We ran r2SCAN on a (211) slab of cubic VSrO3 and found that its WF is 3.77 eV. When the (101) surface of RhCuAs in Pnma is calculated with r2SCAN, the WF is 4.81 eV. We ran r2SCAN on a (131) slab of IrTi in Cmcm, No. 63 and found that its WF is 4.47 eV. When the (100) surface of MgAg3 in I4/mmm is calculated with r2SCAN, the WF is 3.94 eV. When the (011) surface of Cu3O2(O2) in P-1 is calculated with r²SCAN+U+rVV10, the WF is 5.96 eV. We ran r2SCAN on a (101) slab of Tc2Mo2Ti3 in Cmcm, No. 63 and found that its WF is 3.89 eV. We ran r2SCAN on a (101) slab of GaCo3Ta3SiAs in P2_12_12_1, No. 19 (ISPIN = 1) and found that its WF is 4.24 eV. When a (0001) slab of ordered TaSe0.25S1.75 in P-3m1, No. 164 is calculated with r²SCAN+rVV10, the WF is 6.00 eV.